Calculated properties

We ran PBEsol ΔSCF on r2SCAN+rVV10 geometries on a surface Zn atom (bonded to 3 O, and to O of the adsorbate; 1.4 Å below the adsorbate-free surface's top heavy atom) beside the adsorbed product of the step O-InEt2* + H2O → O-InEt(OH)* + C2H6 (earlier: InEt3 binds at O-H and loses Et as C2H6) on hydroxylated wurtzite ZnO(0001), with 5.6 bridging OH per nm² (coverage 0.92 per nm²) (remark: its lab check passed, but had no case like this; the slab has an unscreened polarization field; the slab's own field lowers the top's lines by roughly 0.2 eV against the substrate's; the product may have lower forms) and found that its XPS chemical shift of Zn 2p3/2 from the substrate component is -0.12 eV.